CsRbCd2SbAs (space group P1) by hybrid DFT (HSE06) => density 5.241 g/cm³, average nearest-neighbor distance 3.111 angstrom, a 9.584 angstrom, cell parameter along the b axis 9.585 angstrom, lattice parameter c 10.04 angstrom